DFT results

r²SCAN run on Cs₂CuO₃ in Cmcm finished: modulus of rigidity = 13 GPa, modulus of elasticity = 34 GPa
r²SCAN run on PdInF₅ in C2/c finished: density ρ = 5.02 g/cm^3, energy above the convex hull of competing phases = 67 meV per atom, cohesive energy = 3.70 eV/atom
r²SCAN run on Hf₂MnZn₃ in P6₃/mmc finished: net spin moment = 0.2 μB/atom
r²SCAN run on IrPtInSb in Pmn21 finished: ΔEf = -0.4 eV/atom